When tetragonal ZnPbP2 (space group I-42d) (+3% biaxial strain parallel to (001), zero out-of-plane strain) is calculated with HISS, the theoretical band gap is 0.66 eV.
We ran DFT (r2SCAN) on cubic Li2RuIn (space group F-43m) and found that its theoretical band gap is 0.00 eV.
In the lab, YSi (Cmcm) shows a band gap of 0 eV (metallic, no gap). When monoclinic YSi (space group P21/m) is calculated with HSE12s, the theoretical band gap is 0.00 eV.
When monoclinic CdBiS2Br (space group C2/m) is calculated with AM05, the theoretical band gap is 1.76 eV.
We ran M06-SX on Zn2SeCl2 (space group P-3m1) (on the lattice of Zn2SCl2) and found that its theoretical band gap is 1.60 eV.
We ran B3LYP on monoclinic ZnCdGa4O8 (space group C2/m) ([001], [010] shear strain component = +3.6%) and found that its theoretical band gap is 3.01 eV.
We ran DFT (r2SCAN) on monoclinic Mg2C3 (space group C2/m) and found that its theoretical band gap is 1.87 eV.
When TaZn3 (space group Pm-3m) is calculated with DFT (r2SCAN), the theoretical band gap is 0.00 eV.
We ran DFT (r2SCAN) on Hf2Zr2TiCrN6 (space group C2) (remark: not the ground state) and found that its theoretical band gap is 0.00 eV.
When TeO2 (amorphous) at ambient pressure is measured, the optical gap is 3.79 eV (bulk glass). We ran rMS-RPBEl on orthorhombic TeO2 (space group Fdd2) (at 5 gigapascals) and found that its theoretical band gap is 3.50 eV.
We ran DFT (r2SCAN) on rhombohedral Ga3Al2N4P (space group R3m) (-1% isotropic strain within the (10-10) plane) and found that its theoretical band gap is 0.00 eV.
We ran hybrid DFT (HSE06) on tetragonal Sr2Ca2Bi2S (space group I4/mmm) (-1.5% uniaxial deformation along [001]) and found that its theoretical band gap is 1.16 eV.